Calculated properties

When orthorhombic Sr₂ScGaO₅ (temperature: 300) is calculated with HSE06 hybrid DFT, the κL along the highest-κL direction (HSE06, 300 K) is 3.00 W/(m K), the direction-averaged LTC in the isotopically pure limit at room temperature (phonon BTE at the HSE06 level) is 2.88 W/(m K), the τ_4ph⁻¹/τ_tot⁻¹ for heat-carrying phonons at room temperature (HSE06, Boltzmann equation) is 13.9 %, the phonon mean free path at which the normalized cumulative κL reaches 0.5 (BTE with HSE06, T = 300 K) is 24.8 nm, the a-axis lattice thermal conductivity at room temperature (BTE, HSE06) is 2.76 W/(m K) and the lattice contribution to the thermal conductivity along b at room temperature (Boltzmann transport, HSE06 hybrid functional) is 2.88 W/(m K).